Simulation summary

Crystal & Space group & System & Theory & Remark & Result \\
\hline
BiInIr & F4̄3m, cubic & (110) facet, d_slab = 9.1 Å & DFT-LDA & - & vacuum work function 4.59 eV \\
3C-CSi & F4̄3m, cubic & B on the C site, substituted fraction x = 1/16 & DFT (PBEsol) & doubtful & total spin magnetic moment of the cell 0.329 μB; largest local spin magnetic moment μ_spin 0.049 μB \\